Calculated properties

[GGA-PBEsol] tetragonal Sr2AlNbO6 [#123], (100)-plane biaxial strain: -2% (remark: doubtful): average electron effective mass = 0.39 m_e
[DFT-LDA] rhombohedral Mg2TiGeO6 [#146]: unit-cell parameter a = 4.973 angstrom, c = 13.61 angstrom, theoretical density = 4.531 g cm⁻³, mean nearest-neighbor separation = 1.889 angstrom